DFT results

Formula, Symmetry, Method, R(450 nm) [%], R(550 nm) [%], R(633 nm) [%], R(650 nm) [%]
AlCo2Pr2, C2/c, DFT (r2SCAN), 60, 59, 60, 60
Re3Nd2B6, C2/c, DFT (r2SCAN), 46, 48, 50, 50
Pt6PdNb, Fmmm, DFT (r2SCAN), 65, 65, 68, 69
Mo3KS3, P6_3/m, DFT (r2SCAN), 44, 35, 34, 34
Fe8Si, I4/mmm, DFT (r2SCAN), 52, 56, 59, 59
SnAuAs2, C2/m, DFT (r2SCAN), 55, 55, 57, 58
Ga5HfSc4, P4/mmm, DFT (r2SCAN), 50, 50, 48, 48
Au5Mg, C2/m, DFT (r2SCAN), 44, 73, 83, 84
ZnHfMg14, P-6m2, DFT (r2SCAN), 79, 79, 80, 80
Zn2Pd8Se, P4/mmm, DFT (r2SCAN), 60, 63, 64, 65
PtPd3Ba2Sb4, P-4m2, DFT (r2SCAN), 33, 38, 50, 51
ZrPa2Ca3N6, C2/m, DFT (r2SCAN), 24, 21, 14, 14